First-principles data

HSE06 run on Li2MgGeSeS3 in P1 finished: energy of mixing from Li2MgGeS4 and Li2MgGeSe4 in the I-4 structure = 3.334 meV/atom
HSE06 run on Li2MgGeSe3S in P1 finished: energy of mixing from Li2MgGeS4 and Li2MgGeSe4 in the I-4 structure = 2.810 meV/atom